DFT results

Zn₂InSb₂ (P-3m1, trigonal); DFT (PBEsol); theoretical E_gap: 0.00 eV